DFT results

At the r2SCAN+D3(BJ) level, Bi substituting for Te in NbZrSe2Te2 (P2/m) (1 in 8) shows a DOS within ~0.4 eV of EF of 0.522 states/eV per atom.

According to DFT-PBEsol, a neutral N interstitial in PdAg (P-6m2) (36-atom cell) has a DOS within ~0.4 eV of EF of 0.466 states/eV per atom.